Calculations on the (001) facet of GaAlS3 (gallium aluminum sulfide) (C2/m) (13.8 Å film) with DFT-LDA yield a VBM depth below vacuum of 6.5 eV.